* MgH₄O₂Cl₂ (C2/m): r²SCAN+D3(BJ) lowest Γ-point phonon frequency excluding acoustic modes (imaginary reported as negative) 36.00 cm-1, direction-averaged optical dielectric constant 2.514, static refractive index n(0) averaged over directions 1.586
* Li₅AgIn₂Al₄Se₁₂ (I-4): DFT-PBEsol volume per atom 24.0 Å³ per atom
* NaLaRuH₆ (F-43m), +2.25% shear strain between [001] and [110]: DFT-HSE06 calculated lowest direct bandgap 3.873 eV
* ordered Lu₂S₂Te₀.₅Se₀.₅ (C2/m), on the lattice of Y4S4TeSe: DFT-r2SCAN (remark: without LO-TO splitting) highest Γ-point phonon frequency 305 cm-1